| Compound | Case | Theory | Remark | ¹⁷O C_Q [MHz] |
|---|---|---|---|---|
| amorphous InGaZnO4 (cooled at 3 K/ps) | O atom (bonded to 1 Ga and 2 Zn; 3.61 Å from the defect) at an O vacancy holding one H (charge +1; as H on metal; the missing O was bonded to 2 In and 2 Zn; nearest metals Zn at 1.9 Å, In at 2.0 Å, Zn at 2.3 Å, In at 2.4 Å and Ga at 3.4 Å) | HSE06 on r2SCAN geometries | such values missed their lab check; a learned potential made the glass | 5.16 |